Computed values

Hf2CrN3 (space group Immm), +1.5% biaxial strain in the (001) plane; DFT (r2SCAN); lowest optical phonon at the zone centre (negative if imaginary) 130.2 cm⁻¹
rhombohedral Ga$_{5}$Al$_{2}$P$_{4}$As$_{3}$ (space group R3m, no. 160); PET-OMAD-S (machine-learned potential); lowest optical phonon at the zone centre (negative if imaginary) 36.98 cm⁻¹
trigonal ScHfNbO$_{6}$ (space group P$\bar{3}$1c, no. 163); SevenNet-0 (machine-learned potential); lowest optical phonon at the zone centre (negative if imaginary) 39.47 cm⁻¹
tetragonal HfTiSi (space group P4/nmm, no. 129), uniaxial [110] strain of +2.4%, laterally clamped; DFT (PBEsol); lowest optical phonon at the zone centre (negative if imaginary) 101.1 cm⁻¹